Calculated properties

| Crystal | Space group | Case | Method | Remark | Result |
|---|---|---|---|---|---|
| O6SnTi2 | #12 | - | hybrid DFT (HSE06) | - | average volume per atom 11.6 Å³/atom |
| Y4AlN3 | P63/mmc | - | DFT (r2SCAN) | - | bulk modulus 120 GPa |
| Be17Ta2 | #166 | (11-20) surface plane | DFT (r2SCAN) | - | E_surf 2.72 J m-2 |
| Ta5CN4 | R-3m | (01-12) surface | DFT (r2SCAN) | - | E_surf 2.84 J m-2 |
| Mn2Rh2Sb | #115 | - | DFT (r2SCAN) | - | density ρ 9.48 g cm⁻³; decomposition energy ΔEd (compound minus competing phases) 92 meV per atom; cohesive energy 4.38 eV per atom; electronic density of states at the Fermi level N(EF) 0.39 per eV per atom |
| InVF3 | Pm-3m | - | r2SCAN+rVV10 | or more | DOS effective mass md* for holes 50.00 m0 |
| YBi3O6 | P-1 | - | r2SCAN+U | - | average volume per atom 16.6 Å³/atom |
| AlFe2O12V3 | #63 | - | r2SCAN+U | - | density ρ 3.87 g cm⁻³; decomposition energy ΔEd (compound minus competing phases) 10 meV per atom |
| PbHfO4 | Cmmm | - | hybrid DFT (HSE06) | - | calculated band gap Eg 2.54 eV |
| GaLa2O6Sc | #14 | - | DFT (r2SCAN) | - | enthalpy of formation -3.39 eV per atom |
| H3HfNi | #62 | - | DFT (r2SCAN) | - | rigidity modulus 70 GPa; Young's modulus E 183 GPa |
| In2O4W | #19 | - | hybrid DFT (HSE06) | - | calculated band gap Eg 2.70 eV |